crystal  space group  case  functional  result
tetragonal silver copper gallium sulfide (AgCu₂GaS₄)  #121  Cl_S, 1-in-16 replacement  r2SCAN+D3(BJ)-ATM  DOS near E_F (about ±0.4 eV) 0.589 states/eV per atom
hexagonal Sc-Co-Al compound Sc₂Co₃Al  #194  -  DFT (PBEsol)  elastic constant C33 244.0 GPa; elastic constant C44 34.61 GPa; polycrystalline Poisson's ratio ν (Hill average) 0.329; polycrystalline longitudinal elastic wave velocity v_l 6.177 km/s; polycrystalline shear wave velocity 3.118 km/s; elastic-constant Debye temperature T_D 435.4 K
HfCo4Ga3  P4/mmm  -  DFT (PBEsol)  optical reflectivity at a wavelength of 589 nm 52.12 %; n(589 nm) 3.420; optical extinction coefficient at a wavelength of 589 nm 3.005; n(193 nm) 1.974; optical extinction coefficient at a wavelength of 193 nm 2.351
monoclinic Bi₃SbS₂Te₄  #6  -  HSE06+D3  mean interlayer spacing ⟨d⟩ 10.19 Å